Formula	Symmetry	System	Method	Result
rhombohedral Cs1 Ge9 Ni27 Te18	R3m, rhombohedral	-	r²SCAN+rVV10	net magnetization 0.00 μB/atom
tetragonal Au6 Si16 W9	I4/mmm, tetragonal	(001) surface plane	r2SCAN	γ_surf 1.15 J m⁻²
orthorhombic Al18 Hf3 Mg1 Zn2	Pmmm, orthorhombic	-	r2SCAN	shear modulus 62 GPa; E-modulus 155 GPa
orthorhombic Co2 Fe1 Si3	P212121, orthorhombic	-	r2SCAN	E_f -0.41 eV/atom
monoclinic O12 Sb1 W2 Y3	P2, monoclinic	(013) surface plane	r2SCAN	γ_surf 0.72 J m⁻²
In2GaAlAs4	R3m	-	r²SCAN+rVV10	bulk modulus K 67 GPa
orthorhombic Cu1 P1 Se1	Pnma, orthorhombic	-	HSEsol	calculated energy gap 0.00 eV
tetragonal Cr1 Ga2 S4	I-4, tetragonal	neutral vacancy on the Ga sublattice	r2SCAN	vacancy-induced Δμ_tot 1 Bohr magnetons